Computed values

Calculations on a P<sub>O</sub> center in Ga1 In1 O4 Zn1 (P2/m) (with its cations ordered, on the O site with 3 In + 1 Zn neighbours at a mean 2.12 Å, net spin 0 μB at charge +7 and 1 μB at charge +6, in a metastable form at charge +7) with r2SCAN (remark: it has rearranged away from the named sites; one charge is never the lowest (negative U); an unsure charge correction; one charge would lose its carrier to a band; from an extrapolated curve; such values missed their lab check) yield an E<sub>rel</sub> (q = +6, from the q = +7 geometry) of 1.47 eV.

With RPBE ΔSCF on r2SCAN+rVV10 geometries, we obtain for a surface Ru atom (bonded to 6 Al and 4 Ru, and to Si and Br of the adsorbate; 0.2 Å above the adsorbate-free surface's top heavy atom) beside reacted SiBr4 (split into BrSi (on Ru), 2 × Br (on Al and Ru) and Br (on Ru)) on bare RuAl(110) (coverage 1.00 per nm²) (remark: its lab check passed, but had no case like this; its calibration, in a metal, may not carry over; other products may be lower) a BE(Ru 3d5/2) relative to the Fermi edge with single-line experimental calibration of 279.09 eV.

With r2SCAN, we obtain for a Zn atom (bonded to 4 O; 3.61 Å from the defect) at interstitial H (charge +1; as a hydroxyl; nearest metals Ga at 2.3 Å, Ga at 2.5 Å, Zn at 2.7 Å, Ga at 3.3 Å and In at 3.3 Å) in amorphous InGaZnO_x (In/Ga/Zn molar ratio 2/1/2) (remark: such values missed their lab check; a learned potential made the glass; includes a lasting rearrangement of the glass) a ⁶⁷Zn quadrupole coupling C_Q (eQV_zz/h) of 17.4 MHz and an EFG tensor asymmetry of 0.56.

With HSE06, we obtain for polar orthorhombic (Pca21) ZrO2 with Ce on 12.5% of the cation sites (stress-free, one quasi-random Zr28Ce4O64 cell) (remark: not checked against measurements) an a of 5.306 angstrom, a cell length b of 5.106 angstrom and a c of 5.136 angstrom.